According to PBE, the (100) surface of TaW (Cmmm) (8.0 Å film) (remark: doubtful: it includes the strain energy of another functional's geometry) has a specific surface energy of 3.42 J/m2. At the MACE-MPA-0 (machine-learned potential) level, the (001) surface of pyrite-type PtP2 (Pa-3) (5.7 Å film) shows a specific surface energy of 1.16 J/m2. According to MACE-MPA-0 (machine-learned potential), the (010) surface of GeSiO4 (P21/c) (8.7 Å film) has a specific surface energy of 0.95 J/m2. At the PET-OMat-S (machine-learned potential) level, a (010)-oriented surface of WPtNi (No. 44) (5.6-Å-thick slab) shows a specific surface energy of 2.89 J/m2. According to PBE, a (001)-oriented surface of NiCu4 (No. 12) (16.3-Å-thick slab) has a specific surface energy of 1.55 J/m2. At the LDA level, the (001) surface of α-cristobalite SiO2 (P41212) (6.8 Å film) shows a specific surface energy of 2.28 J/m2. As measured, SiO2 (phase not stated) has a mean surface energy of 0.307 J/m² (silica). At the vdW-DF-cx level, a (11-20)-oriented surface of ordered TiSe0.5S0.5 (No. 187) (11.5-Å-thick slab) (remark: doubtful: it includes the strain energy of another functional's geometry) shows a specific surface energy of 1.47 J/m2. According to LDA, the (0001) surface of Sc2O3 (P-3m1) (5.5 Å film) (remark: doubtful: it includes the strain energy of another functional's geometry) has a specific surface energy of 0.94 J/m2. At the PBE+D3(BJ) level, the (010) surface of Mg5ZnO6 (Cmmm) (12.7 Å film) (remark: doubtful: it includes the strain energy of another functional's geometry) shows a specific surface energy of 1.35 J/m2. According to SevenNet-0+D3(BJ) (machine-learned potential), the (0001) surface of hexagonal Gd2O3 (P-3m1) (11.7 Å film) has a specific surface energy of 1.14 J/m2. According to PBEsol, a (11-20)-oriented surface of ordered Ga0.5Al0.5As0.5Sb0.5 (No. 160) (12.6-Å-thick slab) has a specific surface energy of 0.57 J/m2. At the r2SCAN+D3(BJ) level, a (0001)-oriented surface of hcp Na (15.5-Å-thick slab) shows a specific surface energy of 0.29 J/m2. Measurements on Na (bcc, Im-3m) find a mean surface energy of 0.273 J/m² (polycrystal, ultrasonic measurement). According to PET-OMAD-S (machine-learned potential), a (0001)-oriented surface of hcp Pd (13.9-Å-thick slab) has a specific surface energy of 1.45 J/m2. In the lab, Pd (fcc, Fm-3m) shows a mean surface energy of 2.1 J/m². At the PBE level, a (001)-oriented surface of rutile GeO2 (5.8-Å-thick slab) (remark: doubtful: it includes the strain energy of another functional's geometry) shows a specific surface energy of 0.95 J/m2. At the PBE level, the (101) surface of SrNi2As2 (I4/mmm) (3.9 Å film) shows a specific surface energy of 0.67 J/m2. At the PBEsol level, the (010) surface of HfZrO4 (Pc) (15.7 Å film) shows a specific surface energy of 1.54 J/m2. According to r2SCAN, a (110)-oriented surface of tetrataenite (NiFe) (8.7-Å-thick slab) (remark: doubtful: it includes the strain energy of another functional's geometry) has a specific surface energy of 2.53 J/m2. At the PET-OMAD-S (machine-learned potential) level, a (100)-oriented surface of In3As2Sb (No. 44) (6.7-Å-thick slab) shows a specific surface energy of 0.49 J/m2. According to r2SCAN, a (110)-oriented surface of cubic BaCl2 (10.3-Å-thick slab) (remark: doubtful: it includes the strain energy of another functional's geometry) has a specific surface energy of 0.30 J/m2. At the PET-OMat-S (machine-learned potential) level, a (10-11)-oriented surface of Ni2Cu3 (No. 166) (8.7-Å-thick slab) shows a specific surface energy of 2.01 J/m2. At the PBEsol level, a (001)-oriented surface of ordered Mg0.6Zn0.4O (No. 71) (15.0-Å-thick slab) shows a specific surface energy of 2.17 J/m2. At the vdW-DF level, the (110) surface of Fe2PtPd (Pmmm) (6.5 Å film) (remark: doubtful: it includes the strain energy of another functional's geometry) shows a specific surface energy of 1.62 J/m2. According to LDA, the (11-20) surface of GaAl2Sb3 (P3m1) (4.4 Å film) (remark: doubtful: it includes the strain energy of another functional's geometry) has a specific surface energy of 0.60 J/m2. At the SevenNet-l3i5 (machine-learned potential) level, the (010) surface of IrPtSi2 (P21/m) (7.2 Å film) shows a specific surface energy of 1.41 J/m2. According to PBE, the (110) surface of SrCu2N2 (P2/m) (7.5 Å film) has a specific surface energy of 0.24 J/m2. According to MACE-MPA-0 (machine-learned potential), a (11-20)-oriented surface of SrIn2SbP (No. 186) (6.6-Å-thick slab) has a specific surface energy of 0.50 J/m2. At the PBE level, a (110)-oriented surface of ordered Hf0.5Ti0.5C (No. 123) (4.5-Å-thick slab) (remark: doubtful: it includes the strain energy of another functional's geometry) shows a specific surface energy of 1.75 J/m2. According to r2SCAN, the (101) surface of AuTl2 (I4/mcm) (8.9 Å film) (remark: doubtful: it includes the strain energy of another functional's geometry) has a specific surface energy of 0.34 J/m2. According to PBE+D4, a (0001)-oriented surface of hexagonal La2O3 (No. 164) (12.4-Å-thick slab) (remark: doubtful: it includes the strain energy of another functional's geometry) has a specific surface energy of 0.91 J/m2. According to LDA, the (100) surface of WGeSi (I4mm) (11.4 Å film) (remark: doubtful: it includes the strain energy of another functional's geometry) has a specific surface energy of 2.70 J/m2. At the PBEsol level, the (001) surface of B20 CoSi (P213) (4.4 Å film) (remark: doubtful: it includes the strain energy of another functional's geometry) shows a specific surface energy of 2.21 J/m2. At the SevenNet-0 (machine-learned potential) level, a (010)-oriented surface of M'-type YTaO4 (16.3-Å-thick slab) shows a specific surface energy of 0.63 J/m2.